Computed values

compound	symmetry	case	functional	longitudinal elastic constant cl (input to AMSET) [GPa]
AgAuInGaTe3Se	P1, no. 1	temperature: 900, bands: hse06, carriers: holes, doping: 19	strained cells' stresses (r²SCAN)	54
CsNi2CoO6	P-31m, no. 162	temperature: 600, bands: hse06, carriers: electrons, doping: 19	strained cells' stresses (r²SCAN+U+rVV10)	124
Ag2HgP8	P21/c	temperature: 300, bands: hse06, carriers: holes, doping: 19	strained cells' stresses (r²SCAN)	93
Ga2MoO6	P4_2/mnm, no. 136	-	strained cells' stresses (r²SCAN)	358